DFT results

When O-deficient site (V_O) with added H close to the a-Al2O3/a-SiO2 interface (at a depth of 0.6 Å in amorphous Al2O3 from interface 1) is calculated with HSE06 (remark: one site in one model; a lower structure may be missing; the passivant doesn't stay bonded at the defect; includes a wider rearrangement of the stack; an unsure charge correction; its depth differs with its charge; not checked against measurements), the E_bind (> 0 if bound) relative to interstitial H 3.6 Å into amorphous SiO2, EF at VBM (a-Al2O3) is 0.06 eV.